Simulation summary

Compound  Case  Method  Remark  Energy difference from the polar Pca2_1 film, E − E_film(Pca2_1) [meV per formula unit]
O-deficient orthorhombic Pca2_1 Hf0.5Zr0.5O2 with uncompensated vacancies on 3.12% of the O sites  film constrained in plane to the (001) net of the polar phase, biaxially strained by -2%, own lowest-energy orientation, alloy modeled by one Hf16Zr16O62 SQS  HSE06 on r2SCAN+rVV10 geometries  not checked against measurements  -24.3